4H-SiC(000-1):H (one H per top C atom) following adsorption of 1.0 HCl per square nanometre, A = 0.98 nm² per surface cell by r2SCAN+rVV10 (remark: a rebuilt layer, which a real surface needn't reach; from a provisional projection; on the hexagonally stacked one of this polytype's two terraces) → mean H-C ICOHP (added H bonded to 1 C) -9.03 eV, mean H-C bond order ICOBI (added H bonded to 1 C) 0.87